HSE06-D3(BJ)//r²SCAN+rVV10 run on hydrogen-terminated silicon (110) with one Si-H bond per top-layer atom, etch step (*Si)(*SiH)2SiH + CF2(g) → (*SiH)2SiH-CF2-*Si (CF2 inserting into the Si-Si back bond), 1.25 nm² cell (remark: r2SCAN+rVV10 missed its lab check on barriers) finished: Ea (from the adsorbed state) = 1.51 eV, relative TS energy (separated reactants = 0) = 1.38 eV, reverse barrier = 2.51 eV, overall activation energy (maximum energy increase from any state to any subsequent state) = 1.51 eV
optB88-vdW//r²SCAN+rVV10 run on OH-terminated amorphous HfO₂ (6.7 OH nm⁻²), reaction O-H* + SiMe(NMe2)3 → O-SiMe(NMe2)2* + HNMe2 (SiMe(NMe2)3 = tris(dimethylamino)(methyl)silane), 1.19 nm² cell (remark: r2SCAN+rVV10 missed its lab check on barriers; one patch of a glass that a learned potential made) finished: activation barrier relative to the adsorbed state = 1.09 eV, ETS − E(separated reactants) = -0.26 eV
r²SCAN+rVV10 run on amorphous SiOₓ with x = 1.75 (modelled as Si40O70), reaction Si-O + NH3 → Si-NH2 + H-O of one molecule with one Si-O bond, at one 1.63 Å bond picked as typical, with the attacked Si bonded to 3 O and 1 Si, and the leaving O to 2 Si at an angle of 147° to the bond (remark: barely checked against measurements; the glass is a bond-switching model; other bonds change too; probably about 0.2 eV too low, to judge by coupled cluster on molecules; includes the molecule's move from another atom, where it may react more easily; the attacked bond doesn't fully break) finished: activation energy Ea from the lowest-energy pre-reaction state at the bond = 2.01 eV
ωB97M-V//r²SCAN+rVV10 with a CCSD(T) cluster correction run on hydrogen-passivated silicon (001) surface with 2×1 periodicity, reaction PH3(g) + H* → PH2* + H2(g) (exchange with a surface group; the two bonds swap partners) at a surface Ge atom next to Ge, 2.36 nm² cell (remark: not checked against measurements) finished: Ea from the adsorbed state = 2.56 eV, saddle-point energy relative to the separated reactants = 2.28 eV, reverse barrier from the adsorbed products = 2.61 eV, ΔE‡_overall, largest rise from any state to a subsequent one, desorption step included = 2.56 eV
r²SCAN+rVV10 run on Al₂O₃ (amorphous), reaction Al-O + HBr → Al-Br + H-O of one molecule with one Al-O bond, at one 1.74 Å bond picked as typical, with the attacked Al bonded to 4 O, and the leaving O to 3 Al at angles of 114° and 116° to the bond (remark: barely checked against measurements; a learned potential made the glass; other bonds change too; probably about 0.2 eV too low, to judge by coupled cluster on molecules; the search is unsure in glasses with a metal; the highest of 2 saddles; includes the molecule's move from another atom, where it may react more easily; the attacked bond doesn't fully break; a higher saddle may lie on the way; the search may have missed a lower form) finished: activation energy Ea from the lowest-energy pre-reaction state at the bond = 1.13 eV
r²SCAN+rVV10 run on wurtzite CoO(0001) with 5.7 bridging OH per nm² (a model of cobalt's native oxide), reaction O-H* + Ru(tmm)(CO)3 → O-Ru(CO)3(tmm·H)* (Ru(tmm)(CO)3 = tricarbonyl(trimethylenemethane)ruthenium), 1.40 nm² cell (remark: this method missed its lab check on barriers; the saddle may be that of another motion) finished: activation barrier relative to the adsorbed state = 0.87 eV, ETS − E(separated reactants) = 0.20 eV
rev-vdW-DF2//r²SCAN+rVV10 run on H-passivated Si₀.₇₅Ge₀.₂₅(001)-(2×1) strained to the Si lattice constant (−1.0%), reaction H* + H* → H2(g) (recombinative desorption) at the two atoms of one dimer (Si-H and Si-H), 2.36 nm² cell (remark: r2SCAN+rVV10 missed its lab check on barriers; one random arrangement of the alloy) finished: activation energy Ea = 2.50 eV, reverse barrier from the adsorbed products = 0.66 eV
HSE06-D3(BJ)//r²SCAN+rVV10 run on Cu₂O(100) with 5.6×10¹⁴ cm⁻² bridging OH (copper native oxide model), reaction [C4H9O3P]H* + Ru(EtCp)2 → [C4H9O3P]Ru(EtCp)* + EtCpH (Ru(EtCp)2 = bis(ethylcyclopentadienyl)ruthenium) at a full inhibitor layer of butylphosphonic acid (bound by BuPO3H2 + OH* → PC4H10O3* + H2O; 5.6 per nm²), 1.43 nm² cell (remark: not checked against measurements; a surface atom is drawn up, over an unknown barrier; crowded by its periodic images; from a constrained structure, not a true saddle) finished: activation barrier relative to the adsorbed state = 8.73 eV
rev-vdW-DF2 on r²SCAN+rVV10 geometries run on Si₂N₂O (amorphous), reaction Si-O + H2 → Si-H + H-O of one molecule with one Si-O bond, at the bond with the lowest transition state found (remark: barely checked against measurements; a learned potential made the glass; probably about 0.2 eV too low, to judge by coupled cluster on molecules; the attacked bond doesn't fully break) finished: activation energy Ea from the lowest-energy pre-reaction state at the bond = 1.69 eV
r²SCAN+rVV10 run on H-terminated InN(0001)-(2×2) with N adatoms, reaction In(CH3)3(g) + H* → In(CH3)2* + CH4(g) (exchange with a surface group; the molecule's C atom bonds to the surface group's H atom, and the rest of the molecule stays on the surface) at a surface N adatom, 1.30 nm² cell (remark: not checked against measurements) finished: Ea from the adsorbed state = 1.18 eV, saddle-point energy relative to the separated reactants = 0.36 eV, reverse barrier from the adsorbed products = 1.46 eV, ΔE‡_overall, largest rise from any state to a subsequent one, desorption step included = 1.18 eV
optB88-vdW//r²SCAN+rVV10 run on bare Cu(111), reaction Mo(MeCp)(CO)2(NO) → Mo(MeCp)(CO)(NO)* + CO* (Mo(MeCp)(CO)2(NO) = dicarbonyl(methylcyclopentadienyl)(nitrosyl)molybdenum), 0.88 nm² cell (remark: r2SCAN+rVV10 missed its lab check on barriers; a lower path may exist; the saddle may be that of another motion) finished: activation barrier relative to the adsorbed state = 0.35 eV, ETS − E(separated reactants) = -0.45 eV
RPBE//r²SCAN+rVV10 run on monolayer MoS2, etch step ClF3(g) → ClF2 (near the surface, with no covalent bond to it) + F (on 1 S), where the ClF2 is held as an anion (ClF3 breaking its Cl-F bond), 1.40 nm² cell (remark: not checked against measurements) finished: Ea from the adsorbed state = 0.16 eV, transition-state energy vs. reactants at infinite separation = 0.23 eV, reverse barrier = 0.05 eV, overall energy barrier (largest energy rise from any state to any later state) = 0.23 eV
rev-vdW-DF2//r²SCAN+rVV10 run on amorphous SiO₂ with a surface OH concentration of 4.1 per nm², reaction O-H* + SiMe3Cl → O-SiMe2Cl* + CH4 (first ligand exchange), 1.45 nm² cell (remark: r2SCAN+rVV10 missed its lab check on barriers; one patch of a glass that a learned potential made) finished: Ea from the adsorbed state = 2.01 eV, saddle-point energy relative to the separated reactants = 1.19 eV, reverse barrier from the adsorbed products = 3.00 eV, ΔE‡_overall, largest rise from any state to a subsequent one, desorption step included = 2.01 eV
r²SCAN+rVV10 run on β-Si₃N₄(0001) with mixed OH/NH termination (6.0 and 6.0 groups per nm², respectively), reaction C4H12NSi* + H2 → C4H13NSi + H* at a full inhibitor layer of bis(dimethylamino)dimethylsilane (bound by SiMe2(NMe2)2 + H* → SiC4H12N* + C2H7N; 2.0 per nm²), 1.50 nm² cell (remark: this method missed its lab check on layers' densities and losses; the slab has a lower form) finished: activation barrier relative to the adsorbed state = 2.57 eV, ETS − E(separated reactants) = 2.55 eV, reaction energy from the separated reactants to the adsorbed products = 1.12 eV, reaction energy from the separated reactants to the separated products = 1.66 eV, energy cost of desorbing the volatile by-product = 0.54 eV
r²SCAN on r²SCAN+rVV10 geometries run on Y₂Si₂O₇ (amorphous), reaction Y-O + H2O → Y-OH + H-O of one molecule with one Y-O bond, at one 2.31 Å bond picked as typical, with the attacked Y bonded to 7 O, and the leaving O to 1 Si and 2 Y at angles of 87° and 127° to the bond (remark: barely checked against measurements; a learned potential made the glass; other bonds change too; probably about 0.2 eV too low, to judge by coupled cluster on molecules; the search is unsure in glasses with a metal; the highest of 2 saddles; the H passes by way of another atom; includes the molecule's move from another atom, where it may react more easily; the attacked bond doesn't fully break) finished: activation energy Ea from the lowest-energy pre-reaction state at the bond = 0.76 eV
HSE06-D3(BJ)//r²SCAN+rVV10 run on GaP(110) clean surface, reaction As (adatom) + P (top layer) → As (top layer) + P (adatom) (an adatom's exchange into the top layer), 1.25 nm² cell (remark: not checked against measurements; a lower path may exist) finished: activation energy Ea = 1.15 eV, reverse barrier = 0.70 eV
r²SCAN+rVV10 run on pristine Mo(110), reaction Ta(NMe2)5 → Ta(NMe2)4* + NMe2* (Ta(NMe2)5 = pentakis(dimethylamido)tantalum), 1.12 nm² cell (remark: this method missed its lab check on barriers; the adsorbed molecule has a nearly broken bond; the saddle covers only part of the step) finished: activation barrier relative to the adsorbed state = 1.38 eV
rev-vdW-DF2//r²SCAN+rVV10 run on amorphous WO₃ surface bearing 4.1 OH groups per square nanometer, a model of the native oxide on W metal, reaction O-H* + Ru(EtCp)2 → O-Ru(EtCp)* + EtCpH (Ru(EtCp)2 = bis(ethylcyclopentadienyl)ruthenium) at a full inhibitor layer of butylphosphonic acid (bound by BuPO3H2 + OH* → PC4H10O3* + H2O; 1.4 per nm²), 1.46 nm² cell (remark: not checked against measurements; from a constrained structure, not a true saddle; its electronic state is in doubt; one patch of a glass that a learned potential made) finished: activation barrier relative to the adsorbed state = 1.24 eV
HSE06-D3(BJ)//r²SCAN+rVV10 with a ωB97M-V cluster correction run on Ge(110) surface with all other surface sites capped by H, reaction SiH2Cl2(g) → SiH2Cl* + Cl* (dissociative adsorption) at two bonded surface atoms (bare Ge and bare Ge), 1.36 nm² cell (remark: r2SCAN+rVV10 missed its lab check on barriers) finished: Ea from the adsorbed state = 0.53 eV, saddle-point energy relative to the separated reactants = 0.05 eV, reverse barrier = 1.75 eV, overall activation energy, largest rise from any state to a later one = 0.53 eV
HSE06-D3(BJ)//r²SCAN+rVV10 run on hydroxylated MgO(111), with 13.1 bridging OH per nm², reaction O-H* + Hf(NMe2)4 → O-Hf(NMe2)3* + HNMe2 (first ligand exchange), 0.91 nm² cell (remark: r2SCAN+rVV10 missed its lab check on barriers; crowded by its periodic images) finished: Ea from the adsorbed state = 0.35 eV, saddle-point energy relative to the separated reactants = -0.98 eV, reverse barrier from the adsorbed products = 1.24 eV
rev-vdW-DF2//r²SCAN+rVV10 run on pristine mixed-dimer-terminated InP(001)-2×4, reaction PH2C(CH3)3(g) → PHC(CH3)3* + H* (dissociative adsorption; PHC(CH3)3 goes to the In atom and H to the P atom) at the two atoms of one dimer (bare In and bare P), 2.77 nm² cell (remark: r2SCAN+rVV10 missed its lab check on barriers) finished: Ea from the adsorbed state = 1.09 eV, saddle-point energy relative to the separated reactants = 0.23 eV, reverse barrier = 0.95 eV
rev-vdW-DF2//r²SCAN+rVV10 run on HfF4(100), ligand transfer F* + SiHCl(CH3)2 → Cl* + SiHF(CH3)2, which hands Cl to a top Hf atom (originally bonded to 6 F), 1.52 nm² cell (remark: r2SCAN+rVV10 missed its lab check on barriers) finished: Ea from the adsorbed state = 0.80 eV, transition-state energy vs. reactants at infinite separation = 0.00 eV, reverse barrier from the adsorbed products = 0.77 eV, max_(i<j) (Ej − Ei) along the reaction path, including desorption = 0.80 eV
r²SCAN on r²SCAN+rVV10 geometries run on B- and P-doped silica glass with B:P:Si = 3:2:14 (simulated as Si₂₈B₆P₄O₇₅), reaction P=O + H2O → P(OH)-OH of one molecule with one P=O bond, at one 1.46 Å bond picked for a low product, with the attacked P bonded to 4 O, and the double bond's O to 1 P (remark: barely checked against measurements; the glass is a bond-switching model; other bonds change too; probably about 0.2 eV too low, to judge by coupled cluster on molecules; includes the molecule's move from another atom, where it may react more easily) finished: activation energy Ea from the lowest-energy pre-reaction state at the bond = 2.45 eV
r²SCAN+rVV10 run on bare W(110), reaction benzotriazole → C6H4N3* + H* (by C-H scission), 1.13 nm² cell (remark: this method missed its lab check on barriers) finished: activation barrier relative to the adsorbed state = 0.69 eV, ETS − E(separated reactants) = -3.60 eV